Computed values

- Pd5PtSn2 in #55: r²SCAN cell volume per atom 16 Å³/atom
- AgZnRhF6 in P-31c: r²SCAN EFG tensor eigenvalue V_zz for Rh -2.21 ×10²¹ V/m², η_Q(Rh) 0.00, EFG tensor eigenvalue V_zz for F 12.3 ×10²¹ V/m², η_Q(F) 0.86
- Sr3Pd2Zn3 in #63: r²SCAN avg. Bader vol. (Sr) 21.4 Å3, avg. Bader vol. (Pd) 28.8 Å3, avg. Bader vol. (Zn) 25.8 Å3
- C9H3F5O2 in #2: r²SCAN+rVV10 elastic constant C45 -3.7 GPa, elastic constant C46 4.7 GPa, elastic constant C56 -0.8 GPa
- Pt6Cu5In in #10: r²SCAN electronic DOS at the Fermi energy 0.41 per eV per atom
- Hg2GeSiP4 in #82: r²SCAN shear modulus G 42.9 GPa, E 109 GPa, Poisson's ratio (μ) 0.27, theoretical density 5.97 g/cc, bulk modulus of elasticity 79.7 GPa, A_U 0.65
- HgGeWO6 in #149: HSE06 computed energy band gap 3.1 eV
- K2AcUS4 in #10: r²SCAN+rVV10 shifted to the HSE06 gap computed absorption onset relative to the band gap 0.00 eV, lowest photon energy with direct absorption coefficient α_dir ≥ 10 μm⁻¹ 1.47 eV, coefficient of direct absorption for 589 nm light 8.3 per μm, ideal solar cell efficiency for a 0.5 μm thick absorber with direct absorption only 31.3 %
- C13H32Br2N2O2 in #1: r²SCAN+rVV10 shifted to the HSE06 gap refractive index at 589 nm for light polarized at 40° to b 1.62, index of refraction at 589 nm along a principal axis tilted 29° from a 1.62, RI at 589 nm (33° from the c axis) 1.63
- FePd4Zn3 in #123: r²SCAN formation energy from the elements -0.5 eV atom⁻¹
- TmRh3B in #221: r²SCAN formation energy from the elements -0.9 eV atom⁻¹
- YbLuRh4 in F-43m: r²SCAN electronic DOS at the Fermi energy 1.40 per eV per atom